{"compound": "4H-SiC", "system": "Cu substitutional on C (CuC), 4H, C(k) site, q = +3, off-center Cu, no phonon-carrier scattering, n_def = 1×10²⁰ cm⁻³", "method": "PBEsol (partly with r²SCAN force constants) + T-matrix and Boltzmann transport", "remark": "the same calculation in r2SCAN missed its lab check on dopants that give free carriers; the defect's scattering is probably a little low; from a small supercell, whose images affect the defect strongly", "⟨τph-def⁻¹⟩ at 2 THz (IFC perturbation only) [ns⁻¹]": 0.74, "⟨τph-def⁻¹⟩ at 3 THz (IFC perturbation only) [ns⁻¹]": 5.4, "⟨τph-def⁻¹⟩ at 4 THz (IFC perturbation only) [ns⁻¹]": 66, "⟨τph-def⁻¹⟩ at 6 THz (IFC perturbation only) [ns⁻¹]": 130, "⟨τph-def⁻¹⟩ at 8 THz (IFC perturbation only) [ns⁻¹]": 140, "⟨τph-def⁻¹⟩ at 12 THz (IFC perturbation only) [ns⁻¹]": 180}